surface step Ru(CO)4* + O* → Ru(CO)3* + CO2* on the (0001) face of ruthenium; optB88-vdW//rev-vdW-DF2 (remark: the same calculation in rev-vdW-DF2 missed its lab check; only an estimate, as no saddle converged); barrier height from the separately adsorbed reactants: 1.70 eV
amorphous In-Ga oxide (In:Ga = 3:1); TASK (remark: a learned potential made the glass; not checked against measurements); mean conduction-band effective mass: 0.259 mₑ
(101) face of α-cristobalite (SiO2) bearing 4.9 single silanols (≡Si–OH) per square nanometre, reaction O-SiH2I* + NH2 → O-SiHI* + NH3 (hydrogen abstraction by a radical; following O-H* + SiH2I2 → O-SiH2I* + HI; the grafted Si is bonded to one O of the surface), slab area 1.63 nm² per cell; rev-vdW-DF2//r2SCAN+rVV10 (remark: not checked against measurements; no other adsorption site was searched); E(pre-reaction complex) − E(surface) − E(gas-phase reactant): -0.60 eV
slab model of the monoclinic ZrO2 (100) surface (P21/c, free-standing, 6 cation layers), 1 H2O(ads) per side per cell, cell area 28 Å²; r2SCAN on r2SCAN+rVV10 geometries (remark: not checked against measurements); total energy referenced to the bulk monoclinic (P21/c) crystal and isolated H2O molecules at T = 0 K: 208.8 meV per cation
aqueous [Cr(C3H4N2)(H2O)5]³⁺, octahedral, quartet, ligand bound by 1 ring N, protonated at ring N; ligand, in any protonation state: imidazole; ωB97M-V/SMD//B3LYP-D4 with no outer waters; Wiberg bond order of the Cr–N(ring) bond: 0.47; min. Cr–O(aqua) Wiberg bond order (WBO): 0.31; max. WBI(Cr–OH2): 0.36
amorphous 3:1:1 indium-gallium-zinc oxide, O atom (bonded to 3 In at 2.09 to 2.21 Å), quenched structure 4, no defects; r2SCAN with semicore states (remark: such values missed their lab check; a learned potential made the glass; the sign means little, as η is near 1); ¹⁷O quadrupole coupling constant (C_Q): 1.63 MHz
AlI3* → AlI2* + I* on Cu(111); RPBE//rev-vdW-DF2 (remark: this method puts whole depositions too far uphill); reaction energy for separately adsorbed reactants and products: -0.04 eV
a-In-Zn-O (cation ratio In:Zn = 1:1), O atom (bonded to 2 In and 1 Zn at 1.92 to 2.18 Å), quenched structure 2, no defects; r2SCAN with semicore states (remark: such values missed their lab check; a learned potential made the glass); ¹⁷O quadrupole coupling constant (C_Q): 4.45 MHz
amorphous InGaZnO4 cooled from the melt at 270 K/ps, Ga atom (bonded to 5 O at 1.80 to 2.08 Å), quenched structure 8, no defects; HSE06 on r2SCAN geometries (remark: such values missed their lab check; a learned potential made the glass); ⁷¹Ga NMR quadrupolar coupling parameter C_Q: 16.7 MHz
freestanding HfO2 membrane with (011) faces and 6 cation layers, derived from the polar oIII polymorph (Pca2_1), polar axis [001], coverage of 3 H2O per 37 Å² on each face, with 1 H⁺ per 37 Å² shifted from the positive face to the negative face; HSE06 on r2SCAN+rVV10 geometries (remark: this method missed its lab check; some molecules are loosely bound and turn easily; sensitive to the arrangement of H; the k-mesh can miss a band edge); ionization energy from the bulk VBM at the positive polar surface: 7.28 eV; IP (bulk VBM, P⁻ surface): 7.42 eV
the gas-phase dissociative electron attachment e⁻ + InMe2(NEtMe) → InMe2 + NEtMe⁻; r2SCAN-D4//ωB97X-D3(BJ) (remark: not checked against measurements); Eth (thermochemical, 0 K): 1.90 eV
orthorhombic nickel monosilicide (space group #62), V_Ni-mediated Nb_Ni diffusion, path: the lowest for long-range travel along one line; PBEsol (remark: not checked against measurements); migration energy ΔEm: 1.97 eV
reaction Ni(EtCp)* → Ni(cyclo[C(CHCH3)CHCHCHCH])* + H* on Al/Ni-terminated NiAl(110); r2SCAN+rVV10//rev-vdW-DF2 (remark: the same calculation in rev-vdW-DF2 missed its lab check); Ea from the adsorbed reactant: 1.07 eV
elementary step *AlH3(N(CH3)3) → *AlH3 + *N(CH3)3 on the (110) surface of molybdenum; harmonic transition-state theory on rev-vdW-DF2 (remark: this method missed its lab check on barriers; the barrier may be too low, as DFT didn't follow the whole path; it probably has a faster way to split); log10(kf/s⁻¹) at 200 °C: -1.0; log10(kf/s⁻¹) at 300 °C: 1.4; log10(kf/s⁻¹) at 400 °C: 3.1; common logarithm of the rate constant of the back reaction in s⁻¹ per site, at 300 °C and unit coverages: 5.5; log10 of the reaction probability per gas-surface collision at 300 °C: 0.0
brookite TiO2 with 2 Mg for Ti and 2 O vacancies in 8 formula units, lowest arrangement found, stress-free; PBEsol (remark: the same calculation in r2SCAN+rVV10 missed its lab check; the rutile cell is probably only metastable; the brookite cell is partly reconstructed; these methods wrongly put other TiO2 phases below rutile; the brookite cell's phonons weren't tested); energy difference ΔE relative to the rutile structure: -138.6 meV per formula unit
a-Al2O3 slab with 7.2 surface OH per nm², reaction O-H* + HfCl4 → O-HfCl3* + HCl at a full inhibitor layer of bis(dimethylamino)dimethylsilane (bound by SiMe2(NMe2)2 + H* → SiC4H12N* + C2H7N; 1.8 per nm²), simulation cell cross-section 1.11 nm²; HSE06-D3(BJ)//r2SCAN+rVV10 (remark: not checked against measurements; one patch of a glass that a learned potential made; the separated products may be too high; the slab has a lower form); reaction energy from the separated reactants to the separated products: -0.42 eV
Si(100)-(2×1), with one Cl on each dimer atom, etch step Cl2(g) → Cl (held as an anion, near the surface but with no covalent bond to it) + Cl (on the site's own Si and its neighbour Si), with the surface's Si-Si (the named bond) parted (the first reaction of Cl2 near the Si-Si dimer bond of (*Ge)(*Si)(*SiCl)SiCl; Ge in place of one of the site's Si neighbours), 1.18 nm² cell; RPBE//r2SCAN+rVV10 (remark: not checked against measurements); E_ads of the reactant prior to reaction (more negative = stronger binding): 0.11 eV; ΔE from the separated reactants to the product: 0.82 eV
amorphous 5:1:6 indium-gallium-zinc oxide, O atom (neighbours Zn at 1.92 Å (which has 4 O), Zn at 1.99 Å (4 O), Zn at 2.13 Å (5 O), In at 2.18 Å (6 O)), defect-free quenched configuration #2, spectral broadening 1 eV, measured ZnO peak used as the energy calibration standard; LAK with a full core hole on r2SCAN geometries (remark: not checked against measurements; a learned potential made the glass); O K-edge XAS peak cross-section (1st of 3 peaks): 1.36 Mb; X-ray absorption cross-section σ at the 2nd of 3 O K-edge peaks: 0.69 Mb; O K-edge XAS peak height (absolute cross section, 3rd of 3 peaks): 0.58 Mb
H-substituted ZnO (P63mc, O-site dopant fraction 2.08%, dopant density 8.8×10²⁰ cm⁻³), neutral dopant in a 3m configuration, repeated periodically, cell clamped at the dopant-free r2SCAN lattice, SO coupling ignored; HSE06 on r2SCAN geometries (remark: not checked against measurements; another form is close in energy, and other methods may prefer it); valence-band shift ΔEv relative to the undoped crystal, aligned at the host cores: -0.040 eV; unfolded spectral weight of the valence band maximum: 92 %; H character of the VBM: 0.0 %; host-core-aligned shift of the conduction band minimum (CBM) with doping: 0.042 eV; unfolded weight at the conduction band edge Ec: 97 %; CBM weight on H: 1.7 %
amorphous Si3N4 with surface densities of 4.3 NH2 and 4.3 NH per nm², RuO4 adsorbed on a full inhibitor layer of butylamine (bound by BuNH2 → C4H11N*; 1.7 per nm²), less one molecule per cell,, simulation cell cross-section 1.16 nm²; r2SCAN+rVV10 (remark: not checked against measurements; a better pose may have been missed; one patch of a glass that a learned potential made; the adsorbed precursor is ionized, so this holds only at about one per cell; the slab has a lower form); molecular E_ads, negative for exothermic adsorption: -0.96 eV
ζ-niobia, phosphorus interstitial; HSE06 (remark: a lower state may be missing; an unsure finite-size correction; the host's gap is unsure; this method missed its lab check); transition level ε(5+/4+) measured from the VBM: 3.16 eV; transition level ε(5+/4+) measured down from the CBM: 1.01 eV
bare (110) face of tungsten, reaction SiH(NMe2)3 → SiH(NMe2)2* + NMe2* (SiH(NMe2)3 = tris(dimethylamino)silane) at a full inhibitor layer of (dimethylamino)trimethylsilane (bound by SiMe3(NMe2) → SiC5H14N* + ½ H2; 2.0 per nm²), simulation cell cross-section 1.48 nm²; r2SCAN+rVV10 (remark: an unconfirmed saddle; other bonds change too; the inhibitors move aside, over an unknown barrier); Si–N distance between the reacting atoms in the transition state: 2.90 Å; Si–W distance between the reacting atoms in the transition state: 2.45 Å; N–W distance between the reacting atoms in the transition state: 2.18 Å
an interstitial H2 molecule in amorphous In-Ga-Zn oxide (In:Ga:Zn = 1:1:4), mean over sites beside voids; HISS + transition-state theory with r2SCAN prefactors (remark: a learned potential made the glass; not checked against measurements); log10 rate constant (s⁻¹) for the lowest-barrier conversion of H2 into one metal-bound H and a hydroxyl, q = 0, T = 100 °C: 6.1; log10 rate constant (s⁻¹) for the lowest-barrier conversion of H2 into one metal-bound H and a hydroxyl, q = 0, T = 250 °C: 7.8; log10 rate constant (s⁻¹) for the lowest-barrier conversion of H2 into one metal-bound H and a hydroxyl, q = 0, T = 400 °C: 8.7
Al9BaNi2 (space group #191), after r2SCAN structural relaxation; r2SCAN + spin-orbit coupling; ρ₀λ product along a (constant mean free path approximation): 20.2 ×10⁻¹⁶ Ω m²; ρλ along the c axis at constant λ: 16.2 ×10⁻¹⁶ Ω m²; ρλ (constant λ, from direction-averaged σ): 18.7 ×10⁻¹⁶ Ω m²